{"compound": "Si at a Σ17(530)[001] STGB of bcc Mo", "system": "segregation site: most compressed Mo, boundary area per solute atom = 0.87 nm²", "method": "r2SCAN", "remark": "this method missed its lab check", "ΔE_seg (bulk Mo substitutional reference, negative = exothermic segregation) [eV]": -0.54}